| formula | space group | functional | remark | E_f [eV per atom] |
|---|---|---|---|---|
| Cu₃PS₄ | I4̄2m, #121 | PET-OMAD-S (machine-learned potential) | - | -0.3 |
| LiBeAs | P-6m2 | GGA-PBEsol | - | 0.2 |
| Y₂PtCu | Amm2, #38 | BEEF-vdW | - | -0.8 |
| Ta₃Mo₂WB₆ | C2, #5 | MACE-MPA-0 (machine-learned potential) | - | -0.7 |
| ordered ZnSe₀.₆Te₀.₄ | R3m, #160 | r²SCAN | - | -0.7 |
| Hf₂WSe₂Te₄ | P3m1, #156 | rVV10 | - | -0.6 |
| Cs2AuGaH6 | Cm | HSE | doubtful: it relaxed to a cell whose proportions differ from the given one's by over 8% | -0.2 |
| InAu2AsS4 | P1 | r²SCAN | - | -0.2 |